With PBEsol, we obtain for Zr6PtAl2 (P-62m, #189) an average volume per atom of 20.4 A^3/atom.

With PBEsol, we obtain for Fe4Pt3Pd (Pmmm, #47) an aggregate compressional wave velocity V_P of 5.058 km/s, a v_t (polycrystal) of 2.724 km/s and an elastic Debye temperature θ_D of 381.5 K.

Calculations on molybdenum trioxide-II (-1.5% biaxial strain in the (001) plane) with HSE06+BSE yield a binding energy of the lowest zero-momentum exciton of 0.791 eV, an energy of the lowest optically active exciton of 3.023 eV, an absorption edge at α = 10 μm⁻¹ of 3.233 eV, a R(589 nm) of 18.64 % and a refractive index n (λ = 589 nm) of 2.519. When unstrained MoO3 (Pnma) is measured, the refractive index is 2.3.

With r2SCAN, we obtain for ScFeAl2 (Cmcm, #63) (no spin) a near-Fermi-level density of states (DOS, window half-width ≈ 0.4 eV) of 0.857 states/eV per atom.

Calculations on Hf3Te2 (I4/mmm, #139) (+2.25% uniaxial strain along [100], other dimensions held) with rVV10 yield a near-Fermi-level density of states (DOS, window half-width ≈ 0.2 eV) of 0.562 states/eV per atom, a strain energy of 4.902 meV per atom and an axial stress under uniaxial loading (tensile positive) of 2.836 GPa.

Calculations on LiLa2AuO2Se2 (P-4m2) with r2SCAN yield an average volume per atom of 19.3 A^3/atom.

Calculations on Zn7Sn (Fm-3m) with SCAN yield a near-Fermi-level density of states (DOS, window half-width ≈ 0.2 eV) of 0.287 states/eV per atom.

Calculations on LaAlP2O6 (R-3m) (at 5 GPa) with QSGW (remark: doubtful: the k-points may have missed a band edge, or a crossing of bands) yield a computed minimum vertical band gap of 6.359 eV.

Calculations on MgInSnSb (P4mm, #99) with PBEsol (remark: without LO-TO splitting) yield an ω_max(Γ) of 205 cm^-1.

Calculations on Ni3FePt4 (P4/mmm, #123) with r2SCAN yield a theoretical density of 15.78 g/cm³, an average nearest-neighbor distance of 2.630 Å, a length of lattice vector a of 2.713 Å, a unit-cell parameter c of 14.47 Å and an average distance from the Ni site to its 12 nearest neighbors of 2.655 Å.

With PBEsol, we obtain for IrSbP (P21/c, #14) (+0.8% biaxial strain in the (001) plane) an average volume per atom of 18.6 A^3/atom.

Calculations on FrK2Ag3Sb2 (R-3m, #166) with PBEsol (remark: without LO-TO splitting) yield an ω_max(Γ) of 205 cm^-1.

Calculations on Cs2ZnS2 (Ibam, #72) with r2SCAN yield a computed minimum vertical band gap of 3.266 eV.

Calculations on Y2Ag (P-62m, #189) with SCAN+rVV10 yield a near-Fermi-level density of states (DOS, window half-width ≈ 0.2 eV) of 0.666 states/eV per atom.

With optPBE-vdW, we obtain for tin selenide (Pm-3m, #221) an E_form of -0.21 eV atom⁻¹. When SnSe (Pnma) is measured, the formation enthalpy is -21.7 kcal/mol (298 K, hot-zone calorimetry).

Calculations on CaTiF5 (C2/c) with HISS yield a total magnetic moment per atom of 0.14 μB/atom.